Computed values

K5PdO2I (P4/mmm), neutral O vacancy, 36-atom cell
functional: DFT-LDA
remark: doubtful
calculated widest gap near the Fermi level: 0.322 eV

triclinic VZrHfTe4Se2 (P1)
functional: rVV10
magnetic moment: 0.15 μB/atom

(11-20)-oriented trigonal Al6AgNiPt2 surface (P3m1), 4.2 Å film
functional: SOGGA
remark: doubtful
density of states within about 0.2 eV of the Fermi level: 0.490 states/eV per atom

(100)-oriented monoclinic Zr3Hf2YN6 surface (C2/m), 13.7 Å film
functional: HISS
calculated band gap: 0.00 eV

triclinic BiTi5Mg3O15 (P1), close pair
functional: r2SCAN meta-GGA
interaction energy of the pair (negative for attraction): -0.768 eV

rhombohedral Ga3ZnZr2 (R-3m), Hf-on-Zr substitution (Hf_Zr), 1 in 8
functional: HSE06 hybrid DFT
density of states within about 0.4 eV of the Fermi level: 0.375 states/eV per atom

orthorhombic CoFeMnScC (Pmmm)
functional: HSE06 hybrid DFT
calculated band gap: 0.00 eV

(001)-oriented tetragonal Rh2W surface (I41/amd), 5.7 Å film
functional: r2SCAN meta-GGA
surface energy: 3.53 J/m2

(101)-oriented tetragonal PdRh2Ti3 surface (P4/mmm), 11.2 Å film
functional: r2SCAN meta-GGA
calculated band gap: 0.00 eV

rhombohedral Y5C (R-3m), neutral C self-interstitial (C_i), 24-atom cell
functional: r2SCAN+D3(BJ)+SOC
density of states within about 0.4 eV of the Fermi level: 1.087 states/eV per atom

NbRuN (P4/nmm)
functional: DFT (PBEsol)
bulk modulus: 307 GPa

monoclinic PdIrSi2 (P21/m)
functional: DFT (PBEsol)
lattice constant a: 5.427 Å
lattice constant b: 3.505 Å
lattice constant c: 6.052 Å
density: 10.24 g/cm³
mean distance to the nearest neighbour: 2.408 Å
β of the conventional cell: 90.62 °

Heusler TiCo2Al (Fm-3m), Y substituting for Ti, 1 in 8
functional: PBEsol+DMFT
largest lasting moment of a d shell in the paramagnet: 0.341 μB
largest instantaneous moment of a d shell: 1.584 μB

(110)-oriented tetragonal Ru4NbY3 surface (P4/mmm), 11.6 Å film
functional: HSE06 hybrid DFT
remark: doubtful: it includes the strain energy of another functional's geometry
surface energy: 1.81 J/m2

rhombohedral SnGeO3 (R-3), free-standing 2D crystal, 2 layers
functional: DFT-LDA
ionization potential: 5.32 eV

hexagonal Ni3Ti3GeSi2 (P-62m)
functional: DFT (PBEsol)
remark: without LO-TO splitting
highest zone-center phonon: 425 cm-1

monoclinic Sc4H11F (Cm), neutral O interstitial defect (O_i), 32-atom cell
functional: DFT (PBEsol)
density of states within about 0.4 eV of the Fermi level: 0.043 states/eV per atom

rhombohedral lutetium oxyfluoride (LuOF) (R-3m)
functional: r2SCAN+rVV10
calculated band gap: 5.67 eV

TiSi2 (P3212), Cr substituting for Si, 1 in 18
functional: SOGGA
density of states within about 0.4 eV of the Fermi level: 0.517 states/eV per atom

ZnAu5Sr, slab cut parallel to the (100) plane, about 11 Å thick, with Ag for the outermost Au
functional: HSE06 hybrid DFT
work function: 3.98 eV

tetragonal Bi2Sc2La2P (I4/mmm)
functional: HSE06 hybrid DFT
density of states within about 0.4 eV of the Fermi level: 0.663 states/eV per atom

GaVO4 (C2/m), (001) surface, 12.4 Å film
functional: r2SCAN+D3(BJ)-ATM
ionization potential: 7.25 eV

triclinic ZnN6 (P1), neutral Ag interstitial defect (Ag_i), 28-atom cell, Zn-rich
functional: DFT (PBEsol)
remark: doubtful: it relaxed to a cell whose proportions differ from the given one's by over 8%
formation energy: 2.82 eV

triclinic Sn2MnMg3Br18 (P-1)
functional: LAK
magnetic moment: 0.12 μB/atom